PBEsol on HSE06 geometries run on zinc-blende SiGe (F-43m), Co on Si's site, an ordered alloy, charge 0, spin 1/2, about C3v symmetry (remark: another electronic state than HSE06's; may be spin-contaminated) finished: net spin on all the Co atoms = 0.82 electrons, net spin on all the Ge atoms = 0.10 electrons, net spin on all the Si atoms = 0.08 electrons